Co3FeSc2 (space group P63/mmc)
functional: r2SCAN
remark: doubtful
elastic constant C44: 36.09 GPa
Poisson's ratio (Hill average): 0.377
longitudinal speed of sound in a polycrystal: 5.353 km/s
transverse speed of sound in a polycrystal: 2.378 km/s
elastic Debye temperature: 331.4 K

CuGa2LaZn (space group I-4m2)
functional: PET-MAD-S 1.6 (machine-learned potential)
elastic constant C44: 42.86 GPa
Poisson's ratio (Hill average): 0.290
longitudinal speed of sound in a polycrystal: 4.266 km/s
transverse speed of sound in a polycrystal: 2.321 km/s
elastic Debye temperature: 290.4 K

Cl6LuNa3 (space group R-3)
functional: PET-OMAD-S (machine-learned potential)
elastic constant C44: 12.55 GPa
Poisson's ratio (Hill average): 0.316
longitudinal speed of sound in a polycrystal: 3.620 km/s
transverse speed of sound in a polycrystal: 1.878 km/s
elastic Debye temperature: 212.2 K

YRu4P2 (space group P42/mnm)
functional: PET-MAD-S 1.6 (machine-learned potential)
elastic constant C44: 36.46 GPa
Poisson's ratio (Hill average): 0.364
longitudinal speed of sound in a polycrystal: 5.423 km/s
transverse speed of sound in a polycrystal: 2.506 km/s
elastic Debye temperature: 341.1 K

CaMgY2 (space group P4/mmm)
functional: MACE-MPA-0 (machine-learned potential)
elastic constant C44: 29.59 GPa
Poisson's ratio (Hill average): 0.255
longitudinal speed of sound in a polycrystal: 4.427 km/s
transverse speed of sound in a polycrystal: 2.538 km/s
elastic Debye temperature: 263.6 K

Rb2PdH4 (space group I4/mmm)
functional: HISS
elastic constant C44: 6.08 GPa
Poisson's ratio (Hill average): 0.294
longitudinal speed of sound in a polycrystal: 2.731 km/s
transverse speed of sound in a polycrystal: 1.476 km/s
elastic Debye temperature: 176.7 K

Ba2CaRuO6 (space group Fm-3m)
functional: PBEsol
remark: not the ground state
elastic constant C44: 47.10 GPa
largest spin moment on one atom: 0.991 μB
Poisson's ratio (Hill average): 0.288
longitudinal speed of sound in a polycrystal: 5.813 km/s
transverse speed of sound in a polycrystal: 3.172 km/s
elastic Debye temperature: 435.0 K

MgSi2SrZn2 (space group P-3m1)
functional: MACE-MPA-0 (machine-learned potential)
elastic constant C44: 30.93 GPa
Poisson's ratio (Hill average): 0.266
longitudinal speed of sound in a polycrystal: 4.781 km/s
transverse speed of sound in a polycrystal: 2.700 km/s
elastic Debye temperature: 329.6 K

NZr3 (space group R-3c)
functional: MACE-MPA-0 (machine-learned potential)
elastic constant C44: 60.04 GPa
Poisson's ratio (Hill average): 0.319
longitudinal speed of sound in a polycrystal: 5.646 km/s
transverse speed of sound in a polycrystal: 2.913 km/s
elastic Debye temperature: 369.1 K

FeNi5 (space group P4/mmm)
functional: PET-OMat-S (machine-learned potential)
elastic constant C44: 123.3 GPa
Poisson's ratio (Hill average): 0.292
longitudinal speed of sound in a polycrystal: 5.840 km/s
transverse speed of sound in a polycrystal: 3.163 km/s
elastic Debye temperature: 473.9 K

Br6CaKNaSr (space group R3)
functional: r2SCAN
elastic constant C44: 10.21 GPa
highest zone-centre vibration of the computed cell: 190.0 cm⁻¹
energy of mixing from KNaSr2Br6 and KNaCa2Br6 in the R3 structure: 2.787 meV/atom
Poisson's ratio (Hill average): 0.336
longitudinal speed of sound in a polycrystal: 3.135 km/s
transverse speed of sound in a polycrystal: 1.557 km/s

HfNbAg (space group P4/nmm)
functional: PET-OMat-S (machine-learned potential)
elastic constant C44: 49.81 GPa
Poisson's ratio (Hill average): 0.333
longitudinal speed of sound in a polycrystal: 4.123 km/s
transverse speed of sound in a polycrystal: 2.064 km/s
elastic Debye temperature: 257.7 K

In2IrZn (space group P63/mmc)
functional: MACE-MPA-0 (machine-learned potential)
elastic constant C44: 25.28 GPa
Poisson's ratio (Hill average): 0.369
longitudinal speed of sound in a polycrystal: 3.726 km/s
transverse speed of sound in a polycrystal: 1.697 km/s
elastic Debye temperature: 214.1 K

Ag2Cu4Pt (space group R3m)
functional: EAM (force field)
elastic constant C44: 33.17 GPa
Poisson's ratio (Hill average): 0.363
longitudinal speed of sound in a polycrystal: 3.885 km/s
transverse speed of sound in a polycrystal: 1.799 km/s
elastic Debye temperature: 251.2 K

C4HfN4Ti7 (space group R3m)
functional: PET-OMat-S (machine-learned potential)
elastic constant C44: 172.0 GPa
Poisson's ratio (Hill average): 0.230

Fe2MnNi5Pd4 (space group P4/mmm)
functional: PET-OMat-S (machine-learned potential)
elastic constant C44: 116.1 GPa
Poisson's ratio (Hill average): 0.100